DFT results

r2SCAN run on Co5Ni2Al5 in C2, neutral Co vacancy (next to 2 Al, 8 Co and 2 Ni), 36-atom cell, from the pure elements (remark: doubtful: it includes the strain energy of another functional's geometry) finished: energy of formation = 1.26 eV
PBEsol run on trigonal AuIn2 in P31m, silver-on-gold substitution (site 1 of 2), 1 out of 9 finished: energy of substitution = 0.57 eV